Calculated properties

At the one-shot HSE06 on r2SCAN+rVV10 orbitals and geometries level, an unsupported (101) nanosheet comprising 6 cationic layers of t-Hf$_{0.5}$Zr$_{0.5}$O$_{2}$ (P42/nmc) (3.6 × 3.6 × 5.2 Å indexing cell, Hf,Zr alternating planes, bare, 1 Ca_Hf with 1 V_O per 45 Å² cell, dopants in the sub-surface cation layer) (remark: not checked against measurements; the doped film is only metastable) shows a solution energy (taking up rock-salt CaO and giving off monoclinic HfO2) of -1.108 eV per Ca.